DFT results

DFT-r2SCAN predicts that GaAlS3 (Cc) has a S a-axis RMS displacement at 298 K of 0.105 Å, a u_rms(S) along b at 298 K of 0.103 Å and a r.m.s. amplitude of thermal vibration of S along the c-axis at T = 298 K of 0.108 Å.

r2SCAN+U gives CrIrSbO6 (P4_2nm) a theoretical band gap with SOC of 0.41 eV.

DFT-r2SCAN predicts that PdHg (P213) has a magnitude of CQ(Hg) of 145 MHz and a highest NQR transition frequency for Hg of 72.4 MHz.

DFT-r2SCAN predicts that Na2Zn(SeO4)2·2H2O (P-1) (300 K) has a percent 4-phonon contribution to τ⁻¹ of heat-carrying phonons of 19.

DFT-r2SCAN gives B2 ruthenium aluminide a lowest bulk plasmon energy of 20.77 eV.

DFT-r2SCAN gives Mn2AuC (R-3m) an EFG Vzz (Au) of -14.1 ×10²¹ V/m² and an Au-site field-gradient asymmetry parameter of 0.00.

r2SCAN with HSE06 band edges predicts that lead at the bismuth position in Bi2(SeO3)3 (bismuth selenite) (P2_1/c) (4e site, x = 0.33, y = 0.13, z = 0.69, in the growth limit that most favours the defect) has a formation energy for EF in the middle of the band gap of -0.19 eV.

DFT-r2SCAN gives the a-Al0.9Ti0.1O0.94N0.4/gallium antimonide interface (remark: a learned potential made the glass; this method failed its lab check) a dielectric film density of 3.165 g/cc and an optical dielectric constant of the insulator of 3.549.